DFT results

## In-Ga-Zn oxide (amorphous, 4:1:1 metal atomic ratio), O atom (bonded to 3 In and 1 Zn at 2.09 to 2.28 Å), sample 4, generated by quenching, no defect introduced
LAK on r2SCAN geometries results
remark: such values missed their lab check; a learned potential made the glass
quadrupole coupling C_Q of ¹⁷O: 1.32 MHz

## amorphous InGaZnO4, O atom (bonded to 2 In, 1 Ga and 1 Zn; 3.61 Å from the defect) at interstitial H (charge -1; as a hydroxyl; nearest metals Zn at 2.3 Å, Ga at 2.3 Å, In at 2.6 Å, Ga at 2.7 Å and Ga at 3.2 Å)
HSE06 on r2SCAN geometries results
remark: such values missed their lab check; a learned potential made the glass; it may ionize in a larger cell; metals trap two of the electrons, and in HSE06 such forms are almost never as stable as charge +1; includes a lasting rearrangement of the glass
quadrupole coupling C_Q of ¹⁷O: -2.62 MHz